Calculated properties

HfO2 in P42/nmc | DFT (r2SCAN) | lattice constant a 3.561 Å | lattice constant c 5.173 Å | density 10.66 g/cm³ | mean distance to the nearest neighbour 2.051 Å | shortest distance from Hf to its first shell of neighbours 2.051 Å | longest distance from Hf to its first shell of neighbours 2.051 Å; vs measured: HfO2 (phase not stated): density 10.108 g/cm³ (X-ray diffraction)
CaZnPb in P6_3mc, at 0.5 GPa | DFT-PBEsol | lattice constant a 4.692 Å | lattice constant c 7.501 Å | density 7.260 g/cm³ | mean distance to the nearest neighbour 2.883 Å | mean distance from the Pb site to its 10 nearest neighbours 3.124 Å
Be2Mg2STe3 in P-4m2 | hybrid DFT (HSE06) | lattice constant a 4.067 Å | lattice constant c 12.13 Å | density 3.985 g/cm³ | mean distance to the nearest neighbour 2.493 Å
In2TeS4 in C2/m, -1.5% biaxial strain in the (001) plane | HSE06+D3 | lattice constant a 12.39 Å | lattice constant b 3.827 Å | lattice constant c 9.598 Å | density 4.280 g/cm³ | mean distance to the nearest neighbour 2.466 Å | shortest distance from S to its first shell of neighbours 2.394 Å